Compound & Symmetry & Method & Remark & ΔE$_{mix}$ vs. I4/mmm TiRh$_2$Sn and I4/mmm TiRh$_2$Ge [meV per atom] \\
\hline
Ti$_3$Rh$_6$Sn$_2$Ge & No. 71 & optB88-vdW & doubtful: it includes the strain energy of another functional's geometry & -1.133 \\